Calculated properties

Within rev-vdW-DF2, B adatom on free-standing monolayer 2H-MoSe2 (remark: the same atoms are lower as another defect; such values missed their lab check) is found to have a (0/−) defect level above the top of the valence band of 1.56 eV, a (0/−) defect level below the bottom of the conduction band of -0.07 eV and a vacuum-aligned ε(0/-1) of -3.97 eV. The point defect Ir_Nb in zeta-Nb2O5 was studied in r²SCAN with HSE06 band edges (remark: spin-orbit coupling matters here, and is left out; less sure for a partly filled d or f shell; a charge may not be stable; the host's gap is unsure), where its (−/2−) defect level above the top of the valence band equals 2.57 eV and its (−/2−) defect level below the bottom of the conduction band equals 1.49 eV. Within DD-r²SCAN, the point defect W_C in C [Fd-3m, cubic] (total magnetization (μB): 0 for q = +2, 1 for q = +1) is found to have a (2+/+) defect level above the top of the valence band of 0.46 eV and a (2+/+) defect level below the bottom of the conduction band of 5.13 eV. interstitial Co inside the layer in free-standing monolayer InSe was studied in r²SCAN+rVV10 (remark: such values missed their lab check), where its (0/−) defect level above the top of the valence band equals 1.95 eV, its (0/−) defect level below the bottom of the conduction band equals 0.12 eV and its vacuum-aligned ε(0/-1) equals -4.32 eV. The point defect Bi_Be in α-BeO was studied in G₀W₀@r²SCAN + r²SCAN relaxation energies (remark: not converged with the cell's size; spin-orbit coupling matters here, and is left out; an unsure finite-size correction; a charge may not be stable; the host's gap may be too narrow; not checked against measurements), where its (3−/4−) defect level above the top of the valence band equals 10.09 eV. The point defect Mn_i in normal spinel Al2MgO4 was studied in DD-RSH-CAM (remark: a lower state may be missing; less sure for a partly filled d or f shell; an unsure finite-size correction; the carriers may be the host's own; a charge may not be stable; the host's gap may be too wide; this method missed its lab check), where its (5+/4+) defect level above the top of the valence band equals 0.59 eV and its (5+/4+) defect level below the bottom of the conduction band equals 8.64 eV. A nearest-neighbor Sc_Hf–H_i pair in ordered Hf0.5Zr0.5O2 [Pc, monoclinic] (total magnetization (μB): 0 for q = 0, 1 for q = -1) was studied in DFT-HSE06 (remark: one charge is never the lowest (negative U); the host itself traps this carrier about as well), where its (0/−) defect level above the top of the valence band equals 5.43 eV and its (0/−) defect level below the bottom of the conduction band equals 0.19 eV. A nearest-neighbor Be_B–C_B pair in BN [F-43m, cubic] (charge-state-specific ground-state geometry) was studied in DD-r²SCAN (remark: the pair may not be bound; not checked against measurements), where its (0/2−) defect level above the top of the valence band equals 6.17 eV, its shift per unit pressure of the (0/-2) defect level measured from the valence band edge, ET − EV equals 17 meV/GPa and its pressure coefficient of EC − ε(0/-2) equals -14 meV/GPa. The point defect As_i in rocksalt PbSe [Fm-3m, cubic] was studied in r²SCAN+rVV10 with HSE06 band edges (remark: a lower state may be missing; spin-orbit coupling matters here, and is left out; this method missed its lab check), where its (+/−) defect level above the top of the valence band equals 0.40 eV and its (+/−) defect level below the bottom of the conduction band equals 0.32 eV. Within DD-r²SCAN, a nearest-neighbor Bi_Si–N_i pair in diamond cubic Si (total magnetization (μB): 0 for q = +2, 1 for q = +1) is found to have a (2+/+) defect level above the top of the valence band of 0.08 eV and a (2+/+) defect level below the bottom of the conduction band of 1.07 eV. The point defect Se_N in wurtzite AlN [P6_3mc, hexagonal] (total magnetization (μB): 0 for q = +1, 1 for q = 0) was studied in DFT-r2SCAN (remark: this method missed its lab check), where its (+/0) defect level above the top of the valence band equals 4.56 eV and its (+/0) defect level below the bottom of the conduction band equals 0.34 eV. The point defect C_i in ZB AsGa (total magnetic moment 1 μB for q = +1 and 2 μB for q = 0, metastable configuration at q = +1) was studied in DD-r²SCAN (remark: the spin is unsure), where its (+/0) defect level above the top of the valence band equals 0.18 eV and its (+/0) defect level below the bottom of the conduction band equals 1.16 eV.